Simulation summary

Within r2SCAN, the lanthanum scandium hafnium nitride LaSc18Hf5N24 (#139) is found to have an enthalpy of formation of -2.11 eV atom⁻¹.